Calculated properties

formula & symmetry & method & lowest zone-center optical phonon frequency (negative if imaginary) [cm-1] \\
\hline
Sr2AsBr & R-3m & HISS & 61.06 \\